Computed values

crystal, symmetry, theory, remark, result
scandium tantalum nitride ScTaN2, "P63/mmc, #194", HSE06 + SOC, -, effective mass of electrons 0.35 m_e
lanthanum technetium oxide La6TcO12, "R-3, #148", DFT-r2SCAN, -, first-neighbor distance r(Tc–O) 1.95 angstrom; first-neighbor distance r(La–O) 2.33 angstrom
Zr2VMo3, R-3m, DFT-r2SCAN, -, modulus of elasticity in shear 57.8 GPa; Young's modulus 157 GPa; Poisson's ratio ν 0.36; density 8.11 g/cm3; K 185 GPa; universal anisotropy index (5G_V/GR + KV/KR − 6) 0.08
radium erbium silver telluride RaErAgTe3, "Cmcm, #63", r2SCAN+rVV10 shifted to the HSE06 gap, 4f levels left out, calculated absorption onset energy minus bandgap 0.71 eV; direct-transition absorption onset at α = 10 × 10⁴ cm⁻¹ 3.03 eV; direct absorption coefficient at 589 nm 1.0 per μm; photovoltaic efficiency limit of a 0.5 μm film from direct optical transitions 15.8 %